DFT results

Mo_Al in IrAl(110) (top surface layer, Al/Ir-terminated) by rev-vdW-DF2 (remark: this method missed its lab check on pure metals) => ΔE_sub (Mo from Mo(s), Al to Al(s)) 2.39 eV, impurity segregation energy, E(this site) − E(same site type 4.4 Å deep) -1.01 eV